Computed values

Crystal & Space group & System & Method & Calculated band gap [eV] \\
\hline
Hg4STe3 & Pmm2 & on the lattice of Cd4STe3 & HSE06 & 0.00 \\
orthorhombic ScPtZn & Cmcm, orthorhombic & - & HSE03 & 0.00 \\
hexagonal NaZnP & P$\bar{6}$m2, hexagonal & - & TPSSh & 1.05 \\
rhombohedral K$_{3}$TeO$_{3}$F$_{3}$ & R3, rhombohedral & - & HSE12s+SOC & 5.11 \\